First-principles data

We ran HSE06 on the Irᵢ defect in GaAs (charge +2, spin 1/2, about Cs symmetry, nucleus: As with 1 Ir at 2.44 Å and 3 Ga at 2.48 Å, 2.44 Å from the atom with the most spin) (remark: the isotropic part lacks core polarization; in a test radical the isotropic part was over 25% off the all-electron value) and found that its ⁷⁵As principal hyperfine coupling constant of smallest magnitude is 83.3 MHz, its ⁷⁵As hyperfine principal component A2 (ordered by magnitude) is 89.0 MHz and its principal HFCC A(⁷⁵As), greatest in magnitude is 212 MHz.